Calculated properties

Ba1 Te2 (Pnma, #62); r2SCAN+rVV10; energy offset between the first and second valence bands 0.33 eV